Crystal	Space group	Case	Functional	Result	experiment
ordered Sn0.25Ge0.125Si0.625	Cm	-	MACE-MPA-0 (machine-learned potential)	volume 24.1 Å^3/atom	-
tin(II) oxide	Pmn21	-1% uniaxial strain along [001]	PBE0@PBE	calculated band gap 2.66 eV	unstrained SnO (P4/nmm): band gap = 0.7 eV (indirect, approximate)
GdLuO3	P3m1	-	PBEsol	ρ 9.691 g/cm3; mean nearest-neighbour (NN) spacing 2.237 Å; unit-cell edge length a 3.618 Å; cell length c 5.747 Å; average distance from the Lu site to its 4 nearest neighbors 2.153 Å	-
NbBi	I41md	+1.6% biaxial strain in the (001) plane	LDA	softest optical mode frequency at q = 0 (negative if unstable) 85.40 cm^-1	-